ScPd2Ga/Ge(111) metal-semiconductor junction by r²SCAN with HSE06 band edges (remark: this method failed its lab check) → electron barrier 0.34 eV, hole barrier 0.32 eV
SrSb2O6(10-12) [P-31m]/AgCl(100) [Fm-3m] junction by r²SCAN+rVV10 → work of separation 0.75 J/m², shortest distance across 2.29 Å, interface dipole 0.28 eV
Pd2Ge(10-11) [P-62m]/ScAuSn(110) [F-43m] junction by r²SCAN+rVV10 (remark: this method failed a lab check: work of separation) → work of separation 2.42 J/m²
Y3Au2 on CdSe(0001) by r²SCAN with HSE06 band edges (remark: this method failed its lab check) → electron barrier -0.42 eV, hole barrier 1.83 eV
Ca2N/AlGaN2(000-1) metal-semiconductor junction by r²SCAN with HSE06 band edges (remark: this method failed its lab check) → electron barrier 4.10 eV, hole barrier 0.09 eV
RhSn/diamond(111) metal-semiconductor junction by r²SCAN with HSE06 band edges (remark: this method failed its lab check) → electron barrier 4.08 eV, hole barrier 1.21 eV
Fm-3m BaF2(111) on Fm-3m NiSi2(111) by r²SCAN+rVV10 (remark: an idealized interface; this method failed its lab check) → inverse interface capacitance with relaxed ions -0.4 m²/F, added equivalent oxide thickness with relaxed ions -0.1 Å
Li(110)/B-terminated VB2(0001) interface by r²SCAN+rVV10 → work of separation 3.68 J/m², work of adhesion (at most twice the metal's surface energy) 1.10 J/m², contact angle 0 degrees, spacing 1.54 Å
Ru(0001)/LaInO3(100) interface by r²SCAN+rVV10 with HSE06 band edges → electron barrier 1.48 eV
NaHoS2(0001) [R-3m] deposited on YOF(0001) [R-3m] by r²SCAN+rVV10 with HSE06 band edges (remark: 4f levels left out) → valence offset (film less substrate) 3.34 eV, conduction offset (film less substrate) -0.20 eV
Si-doped Al at 650 K by r2SCAN → free energy of segregation to grain boundaries -0.309 eV, segregation energy at the deepest site -0.355 eV, volume added per dissolved atom -2.279 Å³
Pb(111)/NaTaO3(001) interface by r²SCAN+rVV10 with HSE06 band edges → electron barrier 0.20 eV